1. O5 Pb3 [#64]: r2SCAN meta-GGA Pb 6s orbital occupancy per atom 1.3, occupied Pb 6s band centre relative to the VBM -6.45 eV, Pb 6p orbital occupancy per atom 0.9, occupied Pb 6p band centre relative to the VBM -3.16 eV, O 2p orbital occupancy per atom 4.9, occupied O 2p band centre relative to the VBM -2.13 eV
2. TlHgCdCl5 [C2/c]: r2SCAN+rVV10 energy above the ground-state hull 55 meV per atom, crystal binding energy relative to isolated atoms 2.50 eV atom⁻¹, volumetric mass density 5.14 g/cm3, formation enthalpy with spin-orbit coupling -1.099 eV atom⁻¹
3. MnSn3Br6Cl2 [C2/m]: r2SCAN+U+rVV10 largest sphere-integrated spin magnetic moment 4.56 μB
4. NaZr2F8 [C2/m]: r2SCAN meta-GGA average QTAIM atomic volume of Na 9.1 Å^3, average QTAIM atomic volume of Zr 10.6 Å^3, average QTAIM atomic volume of F 12.5 Å^3
5. Mo1 Ni2 Ru1 [#119]: r2SCAN meta-GGA calculated band-gap energy 0.0 eV
6. NbIr3Al2 [P4/mmm]: r2SCAN meta-GGA volume-normalised absorption cross-section of a small spherical particle in water over 400–700 nm 11 μm²/μm³, volume-normalised absorption cross-section of a small spherical particle in water over 700–1350 nm 8.4 μm²/μm³
7. La2 Mg1 Pd4 Sn3 [#115]: r2SCAN meta-GGA resistivity–mean free path product along the worst axis 32.9 ×10⁻¹⁶ Ω m²
8. Ga3 Ir2 Ni3 [#65]: r2SCAN meta-GGA hyperbolic bandwidth 0.00 eV, average interband dielectric loss factor ε″ over the 800–2500 nm band 42